DFT results

We ran DFT-PBEsol on a film with its surfaces parallel to the (101) planes of CrNb$_4$Si$_3$ (~9 Å thick, outermost Nb replaced by V) and found that its WF is 4.4 eV.

We ran HSE12 on ordered In$_{0.4}$Al$_{0.6}$P$_{0.2}$As$_{0.8}$ (Cm, #8) and found that its theoretical minimum direct band gap is 2.117 eV.

We ran mBEEF on a two-dimensional crystal of Sb$_6$S$_4$Te$_5$ (Cm, #8) (2 layers thick) (remark: doubtful) and found that its EA is 4.5 eV.

We ran DFT-PBEsol on CuNi (R$\bar{3}$m, #166) and found that its V/N is 11 Å^3/atom.

When AlNiScN (P4/nmm, #129) is calculated with DFT (r2SCAN), the unit cell dimension a is 3.345 angstrom, the cell length c is 9.156 angstrom, the density ρ is 4.688 g/cm^3, the mean nearest-neighbor separation is 2.057 angstrom and the shortest interatomic distance is 1.887 angstrom.

When the (0 1 0) surface plane of Pd$_2$Se$_3$ (Pbcn, #60) (film 13.0 angstroms in thickness) is calculated with HSEsol, the WF is 5.7 eV.

When a vanadium-for-cobalt substitution in CoTi (Pm$\bar{3}$m, #221) (1 in every 16 substituted) is calculated with DFT (r2SCAN) (remark: doubtful), the total spin moment m$_s$ of the cell is 11.45 μ_B.

We ran DFT (r2SCAN) on a neutral palladium vacancy (site 3 of 4) in Pd$_8$BaP$_2$ (C2/m, #12) (33-atom simulation cell) and found that its greatest distance moved by any host atom is 0.149 angstrom.

When In$_2$AuLa$_6$ (P$\bar{6}$2m, #189) is calculated with HISS, the theoretical electronic band gap is 0.0 eV.

We ran BEEF-vdW on the (110) surface of Y5PtTe4 (I4/mmm) (11.9 Å film) and found that its theoretical electronic band gap is 0.0 eV.

We ran SevenNet-0 (machine-learned potential) on the (11-20) surface of Zr2Ni3CuGa2 (P3m1) (6.1 Å film) and found that its E$_{surf}$ is 1.4 J m⁻².

We ran DFT-PBEsol on Ba substituting for Ti in ilmenite NiTiO3 (R-3) (1 in 8) (remark: not the ground state) and found that its total spin moment m$_s$ of the cell is 14 μ_B and its highest spin moment of any atom is 1.492 μ_B.

We ran DFT (r2SCAN) on neutral interstitial nitrogen in CuPd$_9$Pt$_2$ (P4/mmm, #123) (48-atom simulation cell) and found that its average DOS within approximately ±0.4 eV of the Fermi level is 1.358 states/eV per atom.

When Pt substituting for Ir in SrIr2Ge2 (I4/mmm) (1 in 10) is calculated with DFT (r2SCAN), the average DOS within approximately ±0.4 eV of the Fermi level is 0.272 states/eV per atom.

When the (0 1 0) surface plane of Ni$_3$PtFe$_3$Mn (Imm2, #44) (film 9.0 angstroms in thickness) is calculated with HISS, the WF is 4.1 eV.

When a neutral ruthenium self-interstitial in Al$_3$RuNb$_8$C$_4$ (Imm2, #44) (32-atom simulation cell) is calculated with DFT (r2SCAN), the average DOS within approximately ±0.4 eV of the Fermi level is 0.449 states/eV per atom.

When a neutral palladium vacancy in PdPt (P$\bar{6}$m2, #187) (36-atom simulation cell) is calculated with optPBE-vdW, the average DOS within approximately ±0.4 eV of the Fermi level is 1.679 states/eV per atom.

When a thallium-for-tin substitution (site 3 of 3) in Sn$_3$Ge$_4$ (P$\bar{1}$, #2) (1 in every 12 substituted) is calculated with DFT (r2SCAN), the energy of substitution is 0.8 eV.

We ran PET-OMat-S+D3(BJ) (machine-learned potential) on SnCoCu$_4$SiS$_7$ (P1, #1) (remark: not the ground state) and found that its G$_{VRH}$ is 28.89 GPa, its aggregate Young's modulus Y (VRH) is 77.69 GPa, its highest zone-center phonon frequency of the computed cell is 505.6 cm-1, its ΔE$_{mix}$ vs. C2 Cu$_4$CoSi$_2$S$_7$ and C2 Cu$_4$CoSn$_2$S$_7$ is 2.125 meV/atom, its ν$_{VRH}$ is 0.344 and its longitudinal acoustic velocity (polycrystalline average) is 5.218 km s⁻¹.

We ran DFT (r2SCAN) on a nickel-for-palladium substitution in In$_5$PdZr (P4/mmm, #123) (1 in every 4 substituted) and found that its average DOS within approximately ±0.4 eV of the Fermi level is 0.454 states/eV per atom.

We ran DFT-PBEsol on the (11-20) surface of ScPdGa (P-6m2) (10.9 Å film) and found that its WF is 4.4 eV.

We ran DFT-PBEsol on the (11-20) surface of VNiGa (P-6m2) (4.1 Å film) and found that its average DOS within approximately ±0.2 eV of the Fermi level is 1.456 states/eV per atom.

When a neutral zinc vacancy (site 1 of 3) in Zn$_9$Mg$_2$Sr (C2/m, #12) (36-atom simulation cell) is calculated with hybrid DFT (HSE06), the average DOS within approximately ±0.4 eV of the Fermi level is 0.229 states/eV per atom.

We ran mBEEF on neutral interstitial hydrogen in ZnIr$_4$La$_2$Ge$_3$ (P$\bar{4}$m2, #115) (30-atom simulation cell) and found that its average DOS within approximately ±0.4 eV of the Fermi level is 0.499 states/eV per atom.

We ran mBEEF on a neutral Ni-on-Pt antisite in PtNi3Al4 (I4/mmm) (32-atom cell, from the pure elements) (remark: doubtful: it includes the strain energy of another functional's geometry) and found that its energy of formation is 1.0 eV.

When the (1 1 0) surface plane of PtRhW (I4mm, #107) (film 7.8 angstroms in thickness) is calculated with DFT (r2SCAN), the E$_{surf}$ is 2.8 J m⁻².

We ran DFT (r2SCAN) on a palladium-for-platinum substitution (site 1 of 2) in Pt$_3$Nb (I4/mmm, #139) (6.67% Pd doping) and found that its unit cell dimension a is 3.940 angstrom, its cell length c is 8.042 angstrom, its ⟨d$_{NN}$⟩ (dopant site, 12-fold coordination) is 2.801 angstrom and its ΔV/V (per-atom volumes) is -0.192 %.

We ran DFT (r2SCAN) on a neutral cobalt-on-tin antisite in SnCoFe$_2$N (P4/mmm, #123) (30-site supercell, all Δμ = 0 relative to the elemental phases) and found that its energy of formation is -0.4 eV.

When gamma-VH$_2$ is calculated with DFT (r2SCAN), the average DOS within approximately ±0.4 eV of the Fermi level is 0.492 states/eV per atom.

We ran hybrid DFT (HSE06) on a neutral bismuth-on-tellurium antisite in Bi$_2$In$_5$Te (Fmm2, #42) (32-site supercell, all Δμ = 0 relative to the elemental phases) (remark: doubtful: it includes the strain energy of another functional's geometry) and found that its energy of formation is 0.6 eV.

When the (1 1 0) surface plane of AlKFr$_2$Cl$_6$ (Fm$\bar{3}$m, #225) (film 15.0 angstroms in thickness) is calculated with N12-SX, the ionisation energy is 7.1 eV.

We ran DFT-PBEsol on ZrCu$_3$NaTe$_2$S$_2$ (Cmm2, #35) and found that its bulk modulus K is 44 GPa.